r²SCAN+rVV10 predicts that Lu2GeBr2 (space group R-3m) has a ρ_calc of 7.18 g/cm^3, a decomposition energy ΔE_d (compound minus competing phases) of -37 meV atom⁻¹ and an E_coh of 4.82 eV per atom.
r2SCAN meta-GGA predicts that K2TlAgF6 (space group P2_1/c) has a net magnetic moment μ of 0.0 μ_B/atom.
r²SCAN+U with independent particles and r²SCAN+U's gap, at 589 nm gives LiCaVO4 (space group I2_12_12_1) (gap: own, wavelength: 589, thickness: 500) a real part of the refractive index at 589 nm (provided the direct gap exceeds the photon energy) of 2.11 and a birefringence Δn at 589 nm for a photon energy below the direct gap of 0.097.
r²SCAN+U+V (U and V by linear response) predicts that MnCl2 (space group P-1) (element: Mn) has a highest r2SCAN+U+V on-site magnetic moment of 4.57 Bohr magnetons.
DFT (PBE) gives EuAsTe (space group Pnma) a net magnetic moment μ of 2.1 μ_B/atom.
HSE06 hybrid DFT predicts that NaCu3Te2 (space group R-3m) has a calculated direct band gap of 1.03 eV, a ρ_calc of 6.15 g/cm^3 and a decomposition energy ΔE_d (compound minus competing phases) of 26 meV atom⁻¹.
DFT (PBE) gives TiTaV4 (space group F-43m) a net magnetic moment μ of 0.0 μ_B/atom.
r2SCAN meta-GGA gives AgAsF6 (space group R-3) an atomic volume of 14 Å³ per atom.
As measured, TaBe3 (R-3m) has a density of 8.345 g/cm³ (X-ray density). r2SCAN meta-GGA gives TaBe3 (space group R-3m) a ρ_calc of 8.32 g/cm^3, a decomposition energy ΔE_d (compound minus competing phases) of -54 meV atom⁻¹, an E_coh of 5.10 eV per atom and a D(E_F) of 0.25 per eV per atom.
an independent-particle absorption spectrum (r²SCAN+rVV10, shifted to HSE06's gap) predicts that CsRbH2 (space group R-3m) (gap: HSE06, wavelength: 589, thickness: 500) has a calculated offset of the absorption edge above E_g of 0.05 eV, an index of refraction at 589 nm of 1.72 and a birefringence at a wavelength of 589 nm of 0.002.
r²SCAN+rVV10 gives YbSBr (space group Pmmn) a calculated band gap E_g of 0.0 eV.
r2SCAN meta-GGA predicts that KAlC (space group P4/nmm) has a ρ_calc of 1.85 g/cm^3, a decomposition energy ΔE_d (compound minus competing phases) of 235 meV atom⁻¹, an E_coh of 3.92 eV per atom and a D(E_F) of 0.40 per eV per atom.